Computed values

At the DFT-r2SCAN level, monoclinic MgZn7O8 (No. 8) shows a specific heat at constant volume at 298 K of 0.517 J g⁻¹ K⁻¹.